Computed values

compound; symmetry; case; method; result
trigonal ZrTa₅C₄; P3m1; -; DFT-HSE06; E_form -0.51 eV atom⁻¹
rhombohedral HgInPS; R3m; in the unit cell of HgInPSe; DFT-r2SCAN; "isotropic shear modulus μ (Hill approximation) 24.91 GPa; isotropic Young's modulus in the Voigt–Reuss–Hill (VRH) scheme 63.47 GPa; elastic modulus C11 81.70 GPa; elastic modulus C12 27.93 GPa; elastic modulus C13 24.97 GPa"
Mo2VS6; C2/m; -; PBEsol+DMFT; theoretical energy band gap 0.00 eV
GeSi5; P-3m1; +2% uniaxial strain along [0001]; DFT-r2SCAN; "directionally averaged hole effective mass (harmonic mean) 0.201 mₑ; strain energy per atom 4.705 meV/atom; uniaxial tensile stress (negative in compression) 3.691 GPa"